compound & symmetry & theory & result \\
\hline
Ti2V3Ga & P63/mmc & r2SCAN meta-GGA & calculated bandgap 0.00 eV \\
Br$_3$H$_4$N & Pnma, no. 62 & r2SCAN+D4 & cell volume per atom 17.0 Å^3/atom \\
C$_5$H$_8$O$_4$Se$_3$ & P1, no. 1 & r2SCAN+D3 & ρ$_{calc}$ 2.42 g cm⁻³ \\
intermetallic ScMg$_3$Cu$_4$ & Im$\bar{3}$m, no. 229 & r2SCAN meta-GGA & cell volume per atom 15.8 Å^3/atom \\